one extra H2O molecule (intact or dissociated into two OH groups) in amorphous In-Ga-Zn-O (In:Ga:Zn = 1:1:4), at a site beside a void where it rests at charge 0 as two hydroxyls, with O bonded to Ga at 1.88 Å, Zn at 2.04 Å, Zn at 2.30 Å, and O bonded to Zn at 1.93 Å, Zn at 1.99 Å by DD-PBE0 (remark: a learned potential made the glass; not checked against measurements, and a related check on crystals missed; one site in one model) => energy of two hydroxyls relative to the intact molecule -0.18 eV
one added water molecule (whole or as two hydroxyls) in amorphous In-Ga-Zn oxide (In:Ga:Zn = 3:2:1), at a site beside a void where it rests at charge 0 as two hydroxyls, with O bonded to Zn at 2.08 Å, In at 2.13 Å, In at 2.25 Å, and O bonded to In at 2.13 Å, In at 2.46 Å by HISS (remark: a learned potential made the glass; not checked against measurements, and a related check on crystals missed; one site in one model) => energy of two hydroxyls relative to the intact molecule 0.02 eV
one extra H2O molecule (intact or dissociated into two OH groups) in amorphous In-Ga-Zn-O (In:Ga:Zn = 5:1:6), at a site beside a void where it rests at charge 0 as two hydroxyls, with O bonded to In at 2.16 Å, In at 2.23 Å, Zn at 2.42 Å, and O bonded to In at 2.17 Å, Zn at 2.19 Å, In at 2.25 Å by DD-PBE0 (remark: a learned potential made the glass; not checked against measurements, and a related check on crystals missed; one site in one model; includes a lasting rearrangement of the glass) => energy of two hydroxyls relative to the intact molecule -0.84 eV
H2O impurity (one molecule, intact or as two OH) in amorphous InGaZnO4 from a 270 K/ps quench, at a site beside a void where it rests at charge 0 as two hydroxyls, with O bonded to Ga at 1.91 Å, In at 2.22 Å, Zn at 2.35 Å, and O bonded to Zn at 2.00 Å, Zn at 2.06 Å, In at 2.25 Å by r2SCAN (remark: a learned potential made the glass; not checked against measurements, and a related check on crystals missed; one site in one model; includes a lasting rearrangement of the glass) => energy of two hydroxyls relative to the intact molecule -0.90 eV
one H2O inserted into the amorphous In2O3 network as either an intact molecule or a pair of hydroxyls, mean over sites beside voids by HSE06 (relaxed in HSE06) (remark: a learned potential made the glass; not checked against measurements, and a related check on crystals missed) => energy of two hydroxyls relative to the intact molecule -0.58 eV
one added water molecule (whole or as two hydroxyls) in amorphous In-Ga-Zn oxide (In:Ga:Zn = 2:3:1), at a site beside a void where it rests at charge 0 as two hydroxyls, with O bonded to Ga at 1.93 Å, In at 2.21 Å, and O bonded to Zn at 2.04 Å, In at 2.19 Å by HSE06 (remark: a learned potential made the glass; not checked against measurements, and a related check on crystals missed; one site in one model) => energy of two hydroxyls relative to the intact molecule -0.98 eV
one added water molecule (whole or as two hydroxyls) in amorphous In-Zn oxide (In:Zn = 1:1), at a site beside a void where it rests at charge 0 as two hydroxyls, with O bonded to Zn at 1.98 Å, Zn at 2.08 Å, In at 2.32 Å, and O bonded to Zn at 2.03 Å, Zn at 2.03 Å, In at 2.24 Å by DD-PBE0 (remark: a learned potential made the glass; not checked against measurements, and a related check on crystals missed; one site in one model; includes a lasting rearrangement of the glass) => energy of two hydroxyls relative to the intact molecule -1.61 eV
one added water molecule (whole or as two hydroxyls) in amorphous Ga-Zn oxide (Ga:Zn = 2:1), at a site beside a void where it rests at charge 0 as two hydroxyls, with O bonded to Ga at 1.87 Å, Zn at 2.12 Å, and O bonded to Ga at 1.92 Å, Zn at 2.05 Å, Zn at 2.16 Å by HSE06 (relaxed in HSE06) (remark: a learned potential made the glass; not checked against measurements, and a related check on crystals missed; one site in one model; includes a lasting rearrangement of the glass) => energy of two hydroxyls relative to the intact molecule -0.20 eV
one added water molecule (whole or as two hydroxyls) in amorphous In-Ga oxide (In:Ga = 2:1), at a site beside a void where it rests at charge 0 as two hydroxyls, with O bonded to In at 2.12 Å, In at 2.27 Å, In at 2.50 Å, and O bonded to Ga at 1.99 Å, In at 2.12 Å by HISS (remark: a learned potential made the glass; not checked against measurements, and a related check on crystals missed; one site in one model) => energy of two hydroxyls relative to the intact molecule -0.36 eV
one added water molecule (whole or as two hydroxyls) in amorphous In-Ga-Zn oxide (In:Ga:Zn = 4:2:3), mean over sites beside voids by r2SCAN (remark: a learned potential made the glass; not checked against measurements, and a related check on crystals missed) => energy of two hydroxyls relative to the intact molecule -0.60 eV
one added water molecule (whole or as two hydroxyls) in amorphous In-Zn oxide (In:Zn = 5:1), at a site beside a void where it rests at charge 0 as two hydroxyls, with O bonded to In at 2.25 Å, In at 2.33 Å, In at 2.36 Å, and O bonded to In at 2.18 Å, In at 2.28 Å, In at 2.35 Å by HSE06 (relaxed in HSE06) (remark: a learned potential made the glass; not checked against measurements, and a related check on crystals missed; one site in one model) => energy of two hydroxyls relative to the intact molecule -1.19 eV
one added water molecule (whole or as two hydroxyls) in amorphous In-Zn oxide (In:Zn = 1:3), at a site beside a void where it rests at charge 0 as two hydroxyls, with O bonded to Zn at 2.00 Å, Zn at 2.20 Å, In at 2.30 Å, and O bonded to Zn at 2.04 Å, Zn at 2.15 Å, Zn at 2.19 Å by r2SCAN (remark: a learned potential made the glass; not checked against measurements, and a related check on crystals missed; one site in one model; includes a lasting rearrangement of the glass) => energy of two hydroxyls relative to the intact molecule -0.11 eV
one extra H2O molecule (intact or dissociated into two OH groups) in amorphous In-Ga-Zn-O (In:Ga:Zn = 4:1:1), at a site beside a void where it rests at charge 0 as two hydroxyls, with O bonded to Zn at 2.08 Å, In at 2.26 Å, In at 2.26 Å, and O bonded to In at 2.09 Å, In at 2.17 Å by HISS (remark: a learned potential made the glass; not checked against measurements, and a related check on crystals missed; one site in one model) => energy of two hydroxyls relative to the intact molecule -0.68 eV
one added water molecule (whole or as two hydroxyls) in amorphous In-Ga oxide (In:Ga = 3:1), mean over sites beside voids by HISS (remark: a learned potential made the glass; not checked against measurements, and a related check on crystals missed) => energy of two hydroxyls relative to the intact molecule -0.69 eV
one added water molecule (whole or as two hydroxyls) in amorphous In-Zn oxide (In:Zn = 1:2), at a site beside a void where it rests at charge 0 as two hydroxyls, with O bonded to Zn at 2.02 Å, In at 2.15 Å, In at 2.26 Å, and O bonded to Zn at 2.01 Å, Zn at 2.04 Å, In at 2.16 Å by DD-PBE0 (remark: a learned potential made the glass; not checked against measurements, and a related check on crystals missed; one site in one model) => energy of two hydroxyls relative to the intact molecule -0.67 eV
one extra H2O molecule (intact or dissociated into two OH groups) in amorphous In-Ga-Zn-O (In:Ga:Zn = 1:3:2), at a site beside a void where it rests at charge 0 as two hydroxyls, with O bonded to Zn at 1.94 Å, In at 2.14 Å, Zn at 2.39 Å, and O bonded to Zn at 2.04 Å, In at 2.18 Å, In at 2.42 Å by HSE06 (remark: a learned potential made the glass; not checked against measurements, and a related check on crystals missed; one site in one model) => energy of two hydroxyls relative to the intact molecule -0.42 eV
one added water molecule (whole or as two hydroxyls) in amorphous In-Ga oxide (In:Ga = 1:2), at a site beside a void where it rests at charge 0 as two hydroxyls, with O bonded to Ga at 1.97 Å, In at 2.20 Å, In at 2.64 Å, and O bonded to Ga at 1.90 Å, Ga at 1.97 Å by HSE06 (remark: a learned potential made the glass; not checked against measurements, and a related check on crystals missed; one site in one model) => energy of two hydroxyls relative to the intact molecule -1.26 eV
one added water molecule (whole or as two hydroxyls) in amorphous In-Ga oxide (In:Ga = 1:5), at a site beside a void where it rests at charge 0 as two hydroxyls, with O bonded to Ga at 1.96 Å, Ga at 2.25 Å, In at 2.31 Å, and O bonded to Ga at 1.91 Å, Ga at 1.96 Å by HSE06 (remark: a learned potential made the glass; not checked against measurements, and a related check on crystals missed; one site in one model) => energy of two hydroxyls relative to the intact molecule -0.33 eV
one added water molecule (whole or as two hydroxyls) in amorphous In-Ga-Zn oxide (In:Ga:Zn = 2:1:1), at a site beside a void where it rests at charge 0 as two hydroxyls, with O bonded to Ga at 1.86 Å, Zn at 1.95 Å, and O bonded to Ga at 2.03 Å, Zn at 2.05 Å, In at 2.21 Å by r2SCAN (remark: a learned potential made the glass; not checked against measurements, and a related check on crystals missed; one site in one model) => energy of two hydroxyls relative to the intact molecule -0.66 eV
one extra H2O molecule (intact or dissociated into two OH groups) in amorphous In-Ga-Zn-O (In:Ga:Zn = 2:1:3), at a site beside a void where it rests at charge 0 as two hydroxyls, with O bonded to Zn at 2.01 Å, In at 2.18 Å, In at 2.30 Å, and O bonded to Zn at 1.92 Å, In at 2.13 Å by DD-PBE0 (remark: a learned potential made the glass; not checked against measurements, and a related check on crystals missed; one site in one model) => energy of two hydroxyls relative to the intact molecule -0.90 eV
one added water molecule (whole or as two hydroxyls) in amorphous Ga-Zn oxide (Ga:Zn = 5:1), at a site beside a void where it rests at charge 0 as two hydroxyls, with O bonded to Ga at 1.93 Å, Ga at 2.11 Å, Ga at 2.11 Å, and O bonded to Ga at 1.93 Å, Ga at 1.97 Å by HISS (remark: a learned potential made the glass; not checked against measurements, and a related check on crystals missed; one site in one model) => energy of two hydroxyls relative to the intact molecule -0.09 eV
one added water molecule (whole or as two hydroxyls) in amorphous In-Ga-Zn oxide (In:Ga:Zn = 3:1:2), at a site beside a void where it rests at charge 0 as two hydroxyls, with O bonded to Zn at 1.90 Å, Zn at 1.96 Å, and O bonded to Zn at 1.93 Å, Zn at 2.04 Å, Zn at 2.13 Å by HSE06 (remark: a learned potential made the glass; not checked against measurements, and a related check on crystals missed; one site in one model; includes a lasting rearrangement of the glass) => energy of two hydroxyls relative to the intact molecule -1.24 eV
one added water molecule (whole or as two hydroxyls) in amorphous In-Ga oxide (In:Ga = 1:1), at a site beside a void where it rests at charge 0 as two hydroxyls, with O bonded to Ga at 1.86 Å, In at 2.14 Å, and O bonded to Ga at 2.01 Å, In at 2.41 Å, In at 2.60 Å by HISS (remark: a learned potential made the glass; not checked against measurements, and a related check on crystals missed; one site in one model) => energy of two hydroxyls relative to the intact molecule -0.70 eV
one extra H2O molecule (intact or dissociated into two OH groups) in amorphous In-Ga-Zn-O (In:Ga:Zn = 1:1:2), mean over sites beside voids by HSE06 (remark: a learned potential made the glass; not checked against measurements, and a related check on crystals missed) => energy of two hydroxyls relative to the intact molecule -0.57 eV